1. bare Mo(110), reaction Mo(CO)6 → Mo(CO)6* (between the inhibitors) at a full inhibitor layer of (dimethylamino)trimethylsilane (bound by SiMe3(NMe2) → SiC5H14N* + ½ H2; 2.0 per nm²), 1.54 nm² cell: rev-vdW-DF2//r²SCAN+rVV10 (remark: not checked against measurements; its electronic state is in doubt; the inhibitors move aside, over an unknown barrier; the top may be a constrained point on the way into the layer) transition-state energy relative to the adsorbed state 0.84 eV